1. Ga₂Al₂GeO₈ (Cm), neutral V_O (site 4 of 8), 26-atom supercell: HSE06@PBE theoretical widest gap near the Fermi level 4.012 eV, theoretical gap between filled and empty levels 4.012 eV
2. InAlPAs (Pm), Sn_As (site 2 of 3), on 1 of 6 sublattice sites: r²SCAN (remark: doubtful: the moment doesn't fit the electron count, so bands are partly filled on this k-mesh) net spin moment of the cell 0.778 μB, largest spin moment on one atom 0.172 μB
3. Li₂Si (R3̄m), Zn_Li (11-fold site), on 1 of 16 sublattice sites: PBE+D3 substitution energy 0.15 eV
4. InGaTe₂, Zn_Ga in a sheet, on 1 of 9 sublattice sites: HSE06@PBE largest spin moment on one atom 0.062 μB
5. Ca2Ge (Fm-3m), neutral Ge vacancy, 48-atom cell: r2SCAN+D3(BJ) (remark: doubtful: the moment doesn't fit the electron count, so bands are partly filled on this k-mesh) net spin moment of the cell 1.248 μB, largest spin moment on one atom 0.015 μB
6. Ti₂TaVO₈ (Pmm2): GGA-PBEsol density 3.683 g/cm³, mean distance to the nearest neighbour 1.859 Å, lattice constant a 3.884 Å, lattice constant b 6.114 Å, lattice constant c 8.651 Å, mean distance from V to its 5 nearest neighbours 1.901 Å
7. TaCd₃ (P4/mmm), W_Ta, doped at 1 in 8, biaxially strained by +0.5% in the (001) plane: LAK density of states within about 0.4 eV of the Fermi level 0.376 states/eV per atom
8. GeBi₂Te₄ (R3̄m), 2D form, 2-layer stack: LDA theoretical band gap 0.56 eV [observed: bulk GeBi2Te4 (R-3m): band gap 0.18 eV]
9. Cd4SeS3 (P-43m): r²SCAN bulk modulus 58 GPa
10. SnGeSe₄ (C2/m), 2D form, 1L nanosheet: PBE+D3 electron affinity 5.38 eV
11. ScInN₂ (P4/mmm), Ge_N (next to 2 In and 4 Sc), on 1 of 16 sublattice sites: GGA-PBE (remark: doubtful: the moment doesn't fit the electron count, so bands are partly filled on this k-mesh) net spin moment of the cell 0.555 μB, largest spin moment on one atom 0.087 μB
12. HfZrO₄ (010) (P2₁/m), 7.2 Å thick film: GGA-PBE ionization potential 5.98 eV